{"formula": "HfFe4Al8", "sg": "I4/mmm", "case": "Mn substituting for Fe, 25% Mn", "xc": "PBEsol", "density of states within about 0.4 eV of the Fermi level [states/eV per atom]": 0.608, "spin polarisation near the Fermi level [%]": -12.17, "net spin moment of the cell [μB]": 5.043, "largest spin moment on one atom [μB]": 1.583}
{"formula": "Ag6 Au1 In1", "sg": "Pmm2, #25", "xc": "r2SCAN", "density of states within about 0.4 eV of the Fermi level [states/eV per atom]": 0.270, "energy of mixing from Ag3In and Ag3Au in the Pmmn structure [meV/atom]": 0.279}